First-principles data

We ran r²SCAN on As2O8SiSr (space group #12) and found that its calculated energy band gap is 4.30 eV. When the Ge3Nb4V (100) surface (space group #140) (10.0 Å film) is calculated with PBEsol, the calculated energy band gap is 0.00 eV. We ran HISS+SOC on CdHgAsBr (space group Pmma) and found that its calculated energy band gap is 2.20 eV. We ran r²SCAN on the Al5NiPt2Ru2 (110) surface (space group #123) (8.6 Å film) and found that its calculated energy band gap is 0.00 eV. We ran PBEsol on Mn4Ru8Sb3As (space group Pm-3m) and found that its calculated energy band gap is 0.00 eV. We ran BEEF-vdW on MnNi5RhTa (space group #47) and found that its calculated energy band gap is 0.00 eV. We ran HISS on the NiSi2Zr (001) surface (space group #63) (13.4 Å film) and found that its calculated energy band gap is 0.00 eV. We ran HSE06 on Co4PtNi (space group Pmm2) and found that its calculated energy band gap is 0.00 eV. When the CdS3Zn2 (100) surface (space group #44) (5.8 Å film) is calculated with PBEsol, the calculated energy band gap is 2.14 eV. We ran PBEsol+DMFT on the CuNbSe2 (11-20) surface (space group #186) (3.5 Å film) and found that its calculated energy band gap is 0.00 eV. We ran HSE06 on the Au5Co (101) surface (space group #123) (11.1 Å film) and found that its calculated energy band gap is 0.00 eV. We ran HISS on an isolated sheet of Se10Sn4Ti (space group #12) (1 layer) and found that its calculated energy band gap is 1.05 eV. We ran r²SCAN on AsCsO8PTa (space group #8) and found that its calculated energy band gap is 3.84 eV. We ran HSE06 on the AgBaCuSb2 (100) surface (space group #129) (4.7 Å film) and found that its calculated energy band gap is 0.00 eV. When ordered Mg0.5Cd0.5S (space group #33) is calculated with TPSS, the calculated energy band gap is 2.48 eV. When rock-salt GaN (space group Fm-3m) is calculated with EV93, the calculated energy band gap is 1.01 eV. Experiment gives GaN (phase not stated) a band gap of 3.5 eV (300 K, direct, approximate).